crystal  space group  system  functional  result
CsGeI2Br  Pmmm  +2% equibiaxial strain in (001), other strain components zero  PET-OMAD-S (machine-learned potential)  energy relative to the unstrained cell 4.315 meV/atom; mean in-plane stress, positive in tension 0.880 GPa
CdZnTe2  R3m  -  Stillinger-Weber (force field)  volume 31.0 Å³/atom
ZnCd3Se4  Cm  -  Stillinger-Weber (force field)  shear modulus (Hill average) 31.28 GPa; Young's modulus (Hill average) 79.36 GPa
InSc2YN4  I4/mmm  -2.4% [110] uniaxial strain  DFT (LDA)  electron effective mass 0.27 m_e